First-principles data

1. gaseous ZrCl3(dmae), name: trichloro(2-dimethylaminoethoxo)zirconium: ωB97X-D3(BJ) shortest Zr–Cl bond length (central atom to ligand) 2.360 Å, longest Zr–Cl distance from the central atom to a ligand 2.380 Å, d(Zr–O) 1.932 Å, d(Zr–N) 2.473 Å, smallest ∠(Cl–Zr–Cl) 99 deg, largest chlorine–zirconium–chlorine bond angle 115 deg
2. alpha-cristobalite SiO<sub>2</sub> (101) surface carrying 4.9 × 10¹⁴ single silanols/cm², band of the O-H stretch of weakly hydrogen-bonded OH bonded to Si (one mode per cell) at the reacting site before the step O-HfCl3* + iPrOH → O-HfCl2(OiPr)* + HCl (earlier: HfCl4 binds at O-H and loses Cl as HCl), cell area 1.6 nm²: r2SCAN+rVV10 (remark: such values missed their lab check in r2SCAN+rVV10; rough for a hydrogen-bonded group) anharmonic wavenumber ν̃_anh (Morse approximation) 3591 cm^-1